Calculated properties

Formula, Symmetry, System, Functional, Remark, Result
rhombohedral LaAlO3, R-3c, "Sr on La's site, in its lowest form at each charge", DD-r2SCAN, "rough, as the host's stress is far from linear; not checked against measurements", pressure coefficient of the transition level's height above the valence band (+1/0) -6 meV/GPa; pressure coefficient of the transition level's depth below the conduction band (+1/0) -2 meV/GPa
α-quartz SiO2, P3221, "Ga on Si's site next to Mg on Si's site, in its lowest form at each charge", r2SCAN, depends on the cell's size; not checked against measurements, pressure coefficient of the transition level's height above the valence band (0/-1) 103 meV/GPa; pressure coefficient of the transition level's depth below the conduction band (0/-1) -10 meV/GPa